Calculated properties

Formula, Symmetry, Case, Theory, Remark, Result
tetragonal PuAsTe, P4/nmm, -, SevenNet-l3i5 (machine-learned potential), doubtful: it relaxed to a cell whose proportions differ from the given one's by over 8%, Hill-averaged shear modulus GH 29.04 GPa; Young's modulus (Voigt–Reuss–Hill average) 76.39 GPa; elastic stiffness c11 111.4 GPa; elastic stiffness c12 67.54 GPa; elastic stiffness c13 36.82 GPa; elastic stiffness c33 117.4 GPa
monoclinic PtCo2, C2/m, parallel spin alignment, PBEsol, -, cell parameter a 4.529 Å; lattice constant b 2.615 Å; unit-cell edge length c 6.224 Å; crystallographic density Dx 14.10 g/cm^3; ⟨dNN⟩ 2.468 Å
cubic Co3W, Pm-3n, magnetic ordering: ferromagnetic, AM05, -, density of states within about 0.2 eV of the Fermi energy 1.153 states/eV per atom; near-EF spin polarization -76.96 %; largest local magnetic moment (spin contribution) 0.937 μ_B
orthorhombic Al2Cu2AgIr3, Pmmm, -, HSE06, -, volume 13.5 A^3/atom